## O adsorbed on clean Ir(111), coverage 23.6 nm⁻², 0.76 nm² cell
r2SCAN+rVV10 results
remark: a rebuilt layer, which a real surface needn't reach; r2SCAN+rVV10's magnetism here may be an artefact; this method missed its lab check on level shifts
work function: 5.86 eV
Δφ vs. the unmodified surface: 0.21 eV

## H adsorbed on clean Au(100), coverage 3.0 nm⁻², 1.34 nm² cell
RPBE//r2SCAN+rVV10 results
remark: r2SCAN+rVV10 missed its lab check on level shifts
work function: 4.88 eV
Δφ vs. the unmodified surface: 0.03 eV

## Cp adlayer on Al-terminated Ni2Al3(10-11), 1.21 nm² cell
rev-vdW-DF2 results
remark: a forced packing, past saturation
electron work function at a surface coverage of 5.8 nm⁻²: 4.12 eV
mean net charge per adsorbate from Bader analysis, coverage 5.8 per nm²: -0.74 e

## O/D0_23-ZrAl3(110) (Al-terminated), with O as atoms, 1.47 nm² cell
rev-vdW-DF2 results
remark: lies above a mixture of thinner and denser layers in rev-vdW-DF2
electron work function at a surface coverage of 4.1 nm⁻²: 4.53 eV
mean net charge per adsorbate from Bader analysis, coverage 4.1 per nm²: -1.66 e
electron work function at a surface coverage of 6.1 nm⁻²: 4.84 eV
mean net charge per adsorbate from Bader analysis, coverage 6.1 per nm²: -1.66 e